* YHg2Al2 (I4/mmm): PET-MAD-S 1.6 (machine-learned potential) softest optical mode frequency at q = 0 (negative if unstable) 30.12 cm^-1
* SnGePb10 (P3m1): DFT-HSE06 (remark: doubtful: it includes the strain energy of another functional's geometry) ΔHf 0.24 eV/atom
* AgBGeS₄ (I4̄): PET-MAD-S 1.6 (machine-learned potential) V/N 20.1 Å^3/atom
* NaLiMoO₄ (I4̄): LAK theoretical VBM–CBM gap 5.17 eV
* InAl₄PSb₄ (R3m): MACE-MPA-0 (machine-learned potential) (remark: without LO-TO splitting) highest optical phonon frequency at Γ 381 cm^-1
* CuAgF₂ (Pmma): vdW-DF3-opt2 ΔHf -0.88 eV/atom
* GdAu2Li (Fm-3m): PET-OMat-S (machine-learned potential) ΔHf -0.71 eV/atom
* AuInS₂ (Pna2₁): DFT-PBEsol theoretical VBM–CBM gap 1.58 eV
* BaSrCdLaTe₄ (Imma), Imma ordered phase, 50% dissimilar pairs: HSEsol theoretical VBM–CBM gap 0.00 eV
* MgZnTe₂O₈ (P2): GW (G0W0 from PBE) theoretical smallest direct gap 3.200 eV
* Ge₂Sn₂STe₃ (Pmmm): DFT-r2SCAN theoretical VBM–CBM gap 0.00 eV
* RuCo₂CuAl₄ (R3̄m): PBEsol+DMFT maximum dynamically screened moment of a d shell in the paramagnetic state 0.315 μB, max. instantaneous d moment 1.350 μB, effective mass enhancement 1.408
* Al₇Sb₅As₂ (R3m), biaxially strained by -1% in the (0001) plane: DFT-PBEsol V/N 27.1 Å^3/atom
* SbSe (Imm2): r2SCAN+D3(BJ) lattice parameter along the a axis 3.925 Å, b-axis length 14.33 Å, c-axis length 4.144 Å, ρ_calc 5.722 g cm⁻³, mean distance to the closest neighbouring atom 2.666 Å, minimum first-shell coordination distance d_min of Sb 2.666 Å
* TiCoGeSi (Pmn2₁): optPBE-vdW V/N 13.9 Å^3/atom
* ZnTiO₃ (zinc metatitanate) (Pnma): DFT-r2SCAN V/N 9.9 Å^3/atom
* GaP (gallium monophosphide) (R3̄m): LDA (VWN) theoretical VBM–CBM gap 0.67 eV [observed: GaP (zincblende, F-43m): band gap = 2.27 eV (300 K, indirect)]
* RuCoNiCu₂Al₅ (Amm2), -1.2% [001] uniaxial strain: PET-OMat-S (machine-learned potential) V/N 12.6 Å^3/atom
* α-calcium difluoride, -0.5% [111] uniaxial strain: TASK average electron effective mass 2.22 m_0
* orthorhombic MgSiN2 (Pna21), at 2 GPa: DFT-HSE06 threshold energy for strong absorption (10 per micrometer) 6.845 eV, 589 nm reflectivity 10.44 %, n at 589 nm 1.955, optical constant k at λ = 589 nm 0.000, n at 193 nm 2.486, optical constant k at λ = 193 nm 0.057
* NiRuGe2 (P21/m): DFT-PBEsol theoretical VBM–CBM gap 0.00 eV
* RuPtCu₂Al₂ (Fmm2), in the unit cell of RuCoCu₂Al₂: DFT-r2SCAN DOS within ~0.2 eV of EF 0.706 states/eV per atom
* Ti5Ru6 (Immm), -1% biaxial strain in the (100) plane: DFT-r2SCAN V/N 14.9 Å^3/atom
* Ti2Co3Cu (R-3m): DFT-PBEsol magnetic moment 0.18 μB/atom